Computed values

Task: estimate the transition-state theory on r2SCAN+rVV10 result for the reaction C4H10N* → C4H9N + H* at a full inhibitor layer of butylamine (bound by BuNH2 → C4H10N* + ½ H2; 6.1 per nm²) on pristine Cu(111) (1.48 nm² periodic slab model) (remark: this method missed its lab check on layers' densities and losses).
Answer: log10 of the rate coefficient for desorption of the gaseous product in s⁻¹ at 250 °C 10.2

Task: estimate the transition-state theory on r2SCAN+rVV10 result for the reaction C5H15N2OSi* + H* → C5H16N2OSi at a full inhibitor layer of tris(dimethylamino)(methyl)silane (bound by SiMe(NMe2)3 + H* → SiC5H15N2* + C2H7N; 1.8 per nm²) on amorphous Al2O3 film surface with an areal OH density of 7.2/nm² (1.11 nm² periodic slab model) (remark: this method missed its lab check on layers' densities and losses; one patch of a glass that a learned potential made; the slab has a lower form).
Answer: log10 of the rate coefficient for desorption of the gaseous product in s⁻¹ at 250 °C 7.9

Task: estimate the transition-state theory on r2SCAN+rVV10 result for the reaction C2H3O* + H2O → C2H4O + OH* at a full inhibitor layer of acetic acid (bound by AcOH → C2H3O* + O* + ½ H2; 3.9 per nm²) on bare Mo(110) (1.54 nm² cell, gas at 10 Pa) (remark: this method missed its lab check on layers' densities and losses).
Answer: log10 of the rate coefficient for desorption of the gaseous product in s⁻¹ at 250 °C 6.6 and log10 of the reaction probability per surface collision at 250 °C -7.5

Q: What does transition-state theory on r2SCAN+rVV10 give for the reaction [C6H5N]H* + MoCl5 → [C6H5N]MoCl4* + HCl at a full inhibitor layer of aniline (bound by aniline → C6H6N* + H*; 1.4 per nm²) on dried amorphous SiO2, with strained, exposed Si and 1.4 free OH per nm² (1.45 nm² cell, gas at 10 Pa) (remark: not checked against measurements; one patch of a glass that a learned potential made; the slab has a lower form; with estimated vibrations)?
A: The log10 of the rate coefficient for desorption of the gaseous product in s⁻¹ at 400 °C is 12.0 and the log10 of the reaction probability per surface collision at 400 °C is -8.9.

Q: What does transition-state theory on HSE06-D3(BJ)//r2SCAN+rVV10 give for the reaction Si-H* + aniline → Si-NHPh* + H2 on (0001) face of 4H-SiC with a single hydrogen atom on every outermost silicon (A = 0.98 nm², P = 10 Pa) (remark: not checked against measurements; on the hexagonally stacked one of this polytype's two terraces)?
A: The log10 of the rate coefficient for desorption of the gaseous product in s⁻¹ at 250 °C is 12.0.

Q: What does transition-state theory on r2SCAN+rVV10 give for the reaction C6H4N3* + H2 → benzotriazole + H* at a full inhibitor layer of benzotriazole (bound by benzotriazole + NH2* → C6H4N3* + NH3; 3.4 per nm²) on amorphous Si3N4 with surface densities of 4.3 NH2 and 4.3 NH per nm² (A = 1.16 nm², P = 10 Pa) (remark: this method missed its lab check on layers' densities and losses; its edge-sharing tetrahedra may be unusually reactive; one patch of a glass that a learned potential made; the slab has a lower form)?
A: The log10 of the rate coefficient for desorption of the gaseous product in s⁻¹ at 250 °C is 9.1 and the log10 of the reaction probability per surface collision at 250 °C is -25.1.

Task: estimate the transition-state theory on r2SCAN+rVV10 result for the reaction O-H* + HfCp2Me2 → O-Hf(C5H5)2Me* + CH4 (HfCp2Me2 = bis(cyclopentadienyl)dimethylhafnium) at a full inhibitor layer of (dimethylamino)trimethylsilane (bound by SiMe3(NMe2) + H* → SiC3H9* + C2H7N; 2.5 per nm²) on amorphous HfO2 film surface with an areal OH density of 6.7/nm² (A = 1.19 nm², P = 10 Pa) (remark: not checked against measurements; one patch of a glass that a learned potential made; with estimated vibrations).
Answer: log10 of the rate coefficient for desorption of the gaseous product in s⁻¹ at 250 °C 12.5 and log10 of the reaction probability per surface collision at 250 °C -20.5

Q: What does transition-state theory on ωB97M-V//r2SCAN+rVV10 give for the reaction O-[C3H9Si]* + HfCl4 → O-HfCl3* + [C3H9Si]Cl at a full inhibitor layer of (dimethylamino)trimethylsilane (bound by SiMe3(NMe2) + H* → SiC3H9* + C2H7N; 3.4 per nm²) on amorphous TiO2 film surface with an areal OH density of 4.1/nm² (A = 1.46 nm², P = 10 Pa) (remark: not checked against measurements; includes a rearrangement of the surface; one patch of a glass that a learned potential made; with estimated vibrations)?
A: The log10 of the rate coefficient for desorption of the gaseous product in s⁻¹ at 250 °C is 12.7.

Task: estimate the transition-state theory on r2SCAN+rVV10 result for the reaction C6H9* + H2O → hexyne + OH* at a full inhibitor layer of 3-hexyne (bound by hexyne → C6H9* + ½ H2; 3.4 per nm²) on bare W(110) (1.48 nm² cell, gas at 10 Pa) (remark: this method missed its lab check on layers' densities and losses).
Answer: log10 of the rate coefficient for desorption of the gaseous product in s⁻¹ at 250 °C -13.0 and log10 of the reaction probability per surface collision at 250 °C -19.9

Task: estimate the transition-state theory on optB88-vdW//r2SCAN+rVV10 result for the reaction Ge-H* + Ge2H6 → Ge-GeH2(GeH3)* + H2 on H-passivated Ge(100)-2×1 with each dimer atom bonded to one H (A = 1.28 nm², P = 10 Pa) (remark: not checked against measurements).
Answer: log10 of the rate coefficient for desorption of the gaseous product in s⁻¹ at 250 °C 11.4

Task: estimate the transition-state theory on r2SCAN+rVV10 result for the reaction C4H10O3P* + H2 → BuPO3H2 + H* at a full inhibitor layer of butylphosphonic acid (bound by BuPO3H2 + OH* → PC4H10O3* + H2O; 4.7 per nm²) on amorphous Ta2O5 film surface with an areal OH density of 4.7/nm² (A = 1.27 nm², P = 10 Pa) (remark: this method missed its lab check on layers' densities and losses; one patch of a glass that a learned potential made; the reference surface relaxed to a lower form; the slab has a lower form).
Answer: log10 of the rate coefficient for desorption of the gaseous product in s⁻¹ at 250 °C 1.9 and log10 of the reaction probability per surface collision at 250 °C -21.2

Task: estimate the transition-state theory on ωB97M-V//r2SCAN+rVV10 result for the reaction NH2* + aniline → NHPh* + NH3 on Si(100)-2×1 fully covered by H–Si–Si–NH2 dimers with the same orientation along the row (A = 1.18 nm², P = 10 Pa) (remark: not checked against measurements; with estimated vibrations).
Answer: log10 of the rate coefficient for desorption of the gaseous product in s⁻¹ at 250 °C 12.6

Q: What does transition-state theory on r2SCAN+rVV10 give for the reaction CHO2* + H2 → HCOOH + H* at a full inhibitor layer of HCOOH (bound by HCOOH → CHO2* + ½ H2; 7.6 per nm²) on bare Ru(0001) (1.57 nm² cell, gas at 10 Pa) (remark: this method missed its lab check on layers' densities and losses)?
A: The log10 of the rate coefficient for desorption of the gaseous product in s⁻¹ at 250 °C is 12.9 and the log10 of the reaction probability per surface collision at 250 °C is -8.5.

Q: What does transition-state theory on optB88-vdW//r2SCAN+rVV10 give for the reaction O-H* + HfCl4 → O-HfCl3* + HCl at a full inhibitor layer of acetic acid (bound by AcOH + OH* → C2H3O2* + H2O; 3.4 per nm²) on OH-terminated a-WO3 (4.1 OH/nm²) as a model for tungsten native oxide (A = 1.46 nm², P = 10 Pa) (remark: not checked against measurements; one patch of a glass that a learned potential made; with estimated vibrations)?
A: The log10 of the rate coefficient for desorption of the gaseous product in s⁻¹ at 250 °C is 13.0.